Within DFT-LDA, Mo2 Ni1 Ru3 (112̄0) in P6̄m2 (t_film = 4.1 Å) (remark: doubtful: it includes the strain energy of another functional's geometry) is found to have a surface energy γ of 3.25 J m⁻². Ir1 V9 (010) in C2/m (t_film = 4.2 Å) was studied in HSE06 hybrid DFT (remark: doubtful: it includes the strain energy of another functional's geometry), where its surface energy γ equals 2.95 J m⁻².